Simulation summary

When orthorhombic GaAlN2 (space group Pmc2_1, No. 26) is calculated with DFT (r2SCAN), the m*h,∥c is 1.3 mₑ, the hole effective mass along the a axis is 1.8 mₑ and the hole mass along the b-axis is 2.7 mₑ.

We ran DFT (r2SCAN) on orthorhombic ZnPuO4 (space group Pnc2, No. 30) and found that its m*h,∥c is 2.1 mₑ, its hole mass along the b-axis is 3.2 mₑ and its hole effective mass along the a axis is 32 mₑ.

When rhombohedral TlNbF6 (space group R-3, No. 148) is calculated with DFT (r2SCAN), the mh* (ab plane) is 2.6 mₑ and the m*h,∥c is 1.5 mₑ.

When orthorhombic Ra2ZnBi2 (space group Ibam, No. 72) is calculated with r²SCAN+rVV10, the hole effective mass along the a axis is 0.50 mₑ, the m*h,∥c is 0.55 mₑ and the hole mass along the b-axis is 0.89 mₑ.

We ran r²SCAN+rVV10 on triclinic ZnIn2SnCl6 (space group P1, No. 1) and found that its hole effective mass at 7 degrees from the crystallographic c direction is 1.2 mₑ, its hole mass 7° off the (010) normal is 2.6 mₑ and its hole effective mass mh* at 11° from the (100) normal is 6.7 mₑ.

We ran DFT (r2SCAN) on orthorhombic Li2BaPH (space group Cmcm, No. 63) and found that its m*h,∥c is 0.28 mₑ, its hole effective mass along the a axis is 0.51 mₑ and its hole mass along the b-axis is 4.4 mₑ.

When tetragonal CsCl2 (space group I4/mmm, No. 139) is calculated with r²SCAN+rVV10, the mh* (ab plane) is 11 mₑ and the m*h,∥c is 0.51 mₑ.

When calcium zincate (CaZn2(OH)6·2H2O) is calculated with DFT (r2SCAN), the effective mass of holes at 8° to the a-axis is 3.4 mₑ, the hole mass along the b-axis is 6.3 mₑ and the valence-band hole effective mass at an angle of 8° to the reciprocal axis c* is 9.3 mₑ.

When monoclinic CrV2S6 (space group P2/c, No. 13) is calculated with r²SCAN+rVV10, the hole mass 22° off [101] is 0.60 mₑ, the hole mass along the b-axis is 3.7 mₑ and the hole mass 19° off [10−1] is 3.9 mₑ.

We ran r²SCAN+rVV10 on triclinic C12H11BrO4S (space group P-1, No. 2) and found that its effective mass of holes at 14° to the a-axis is 2.7 mₑ and its hole effective mass at 4 degrees from the crystallographic c direction is 6.5 mₑ.

We ran r²SCAN+U+rVV10 on monoclinic CsHgNiCl6 (space group C2, No. 5) and found that its hole effective mass along the a axis is 7.3 mₑ and its hole mass along the b-axis is 16 mₑ.

We ran r²SCAN+rVV10 on In5IBr4 (space group C2/m) and found that its effective mass of holes at 8° to the a-axis is 0.20 mₑ, its hole mass along the b-axis is 0.28 mₑ and its valence-band hole effective mass at an angle of 8° to the reciprocal axis c* is 3.3 mₑ.

We ran r²SCAN+rVV10 on C14H18Fe (space group P-1) and found that its effective mass of holes at 12° to the a-axis is 33 mₑ.

When monoclinic Ca3MgSi2O8 (space group P2_1/c, No. 14) is calculated with DFT (r2SCAN), the hole effective mass along the a axis is 4.0 mₑ, the hole mass along the b-axis is 9.0 mₑ and the hole effective mass mh* normal to the (001) plane is 42 mₑ.

We ran DFT (r2SCAN) on beta-Ga2O3 (space group C2/m, No. 12) and found that its hole effective mass at 19 degrees from the crystallographic c direction is 2.4 mₑ, its hole effective mass mh* at 19° from the (100) normal is 3.6 mₑ and its hole mass along the b-axis is 6.3 mₑ.

We ran r²SCAN+rVV10 on tetragonal Tl2ZnSiSe4 (space group I-42m, No. 121) and found that its mh* (ab plane) is 0.46 mₑ and its m*h,∥c is 2.9 mₑ.

When tetragonal LiSrWF8 (space group I-4, No. 82) is calculated with r²SCAN+U, the mh* (ab plane) is 19 mₑ.

When hexagonal Cu6WSiS8 (space group P6_3mc, No. 186) is calculated with DFT (r2SCAN), the mh* (ab plane) is 2.1 mₑ and the m*h,∥c is 1.3 mₑ.

When Cm4VO4Se4 (space group C2/m) is calculated with DFT (r2SCAN), the hole effective mass mh* at 6° from the (100) normal is 1.3 mₑ, the hole mass along the b-axis is 1.6 mₑ and the hole effective mass at 6 degrees from the crystallographic c direction is 15 mₑ.

We ran DFT (r2SCAN) on BaSrGe (space group Pnma) and found that its hole mass along the b-axis is 0.10 mₑ, its hole effective mass along the a axis is 0.94 mₑ and its m*h,∥c is 1.4 mₑ.

When orthorhombic PbCdNiO4 (space group Imma, No. 74) is calculated with r²SCAN+U, the hole effective mass along the a axis is 0.76 mₑ and the hole mass along the b-axis is 17 mₑ.

We ran DFT (r2SCAN) on triclinic LiMoS2 (space group P-1, No. 2) and found that its effective mass of holes at 12° to the b-axis is 2.5 mₑ, its valence-band hole effective mass at an angle of 14° to the reciprocal axis c* is 5.6 mₑ and its hole effective mass mh* at 7° from the (100) normal is 38 mₑ.

We ran r²SCAN+rVV10 on rhombohedral CaZnPI (space group R-3m, No. 166) and found that its mh* (ab plane) is 0.51 mₑ and its m*h,∥c is 19 mₑ.

We ran r²SCAN+U+rVV10 on tetragonal Cs2MnAuCl6 (space group I4/mmm, No. 139) and found that its mh* (ab plane) is 0.78 mₑ and its m*h,∥c is 0.41 mₑ.

When monoclinic K2MgZr2S6 (space group C2/m, No. 12) is calculated with r²SCAN+rVV10, the hole mass along the b-axis is 0.51 mₑ, the hole effective mass along the a axis is 0.59 mₑ and the hole effective mass mh* normal to the (001) plane is 20 mₑ.

We ran DFT (r2SCAN) on rhombohedral YZnPO (space group R-3m, No. 166) and found that its mh* (ab plane) is 0.34 mₑ and its m*h,∥c is 5.2 mₑ.

We ran r²SCAN+rVV10 on monoclinic Na2(NH3)H2 (space group Cm, No. 8) and found that its hole mass 23° off [101] is 1.1 mₑ, its hole mass 23° off [10−1] is 1.6 mₑ and its hole mass along the b-axis is 2.7 mₑ.

When K2Cu3As4O12 (space group C2/m) is calculated with DFT (r2SCAN), the hole mass along the b-axis is 1.9 mₑ, the effective mass of holes at 7° to the a-axis is 10 mₑ and the valence-band hole effective mass at an angle of 7° to the reciprocal axis c* is 31 mₑ.

When trigonal Ra3In2MoO9 (space group P-3m1, No. 164) is calculated with DFT (r2SCAN), the mh* (ab plane) is 2.0 mₑ.

When orthorhombic BaBi(BF4)F6 (space group Pnma, No. 62) is calculated with DFT (r2SCAN), the hole mass along the b-axis is 30 mₑ.

We ran r²SCAN+rVV10 on Be2(BO3)(OH)·H2O (space group Cc) and found that its hole mass 5° off [101] is 5.0 mₑ, its hole mass along the b-axis is 6.2 mₑ and its hole mass 12° off [10−1] is 43 mₑ.

When orthorhombic BiSBr (space group Pnma, No. 62) is calculated with r²SCAN+rVV10, the hole mass along the b-axis is 2.4 mₑ, the m*h,∥c is 2.8 mₑ and the hole effective mass along the a axis is 4.2 mₑ.